With r2SCAN molecular dynamics, we obtain for one impact of a neutral 50 eV Ar atom on α-quartz SiO$_2$(0001) with 9.7 geminal silanols per nm², after adding 2.8 HCl per nm² (incident along the normal, on a line that passes 1.88 Å from Cl 2.1 Å above the top and 0.48 Å from H 0.6 Å above the top, slab at 0 K) (remark: not checked against measurements; the total energy wasn't well conserved; the slab is thin for this impact; one trajectory, not a mean) a kinetic energy of the reflected argon atom of 1.39 eV, a fraction of incident energy retained by the reflected Ar of 2.8 %, a kinetic energy of the HCl (loose before the impact) ejected from the front (the lower of its 2 distinct values) of 0.06 eV, a kinetic energy of the HCl (loose before the impact) ejected from the front (the higher of its 2 distinct values) of 1.96 eV, a rotational and vibrational kinetic energy of the HCl (loose before the impact) ejected from the front (as it comes clear, the lower of its 2 distinct values) of 0.03 eV and a rotational and vibrational kinetic energy of the HCl (loose before the impact) ejected from the front (as it comes clear, the higher of its 2 distinct values) of 0.14 eV.
Calculations on one impact of a neutral 50 eV Ar atom on fluorinated monoclinic HfO2(-111), with 18.3 F per nm², after adding 6.1 HF per nm² (incidence along the surface normal, lateral distance 1.12 Å to the H atom 2.2 Å below the top and 0.58 Å to the O atom 2.9 Å below the top, slab temperature 0 K) with RPBE molecular dynamics (remark: not checked against measurements; one trajectory, not a mean) yield a kinetic energy of the reflected argon atom of 2.67 eV and a fraction of incident energy retained by the reflected Ar of 5.3 %.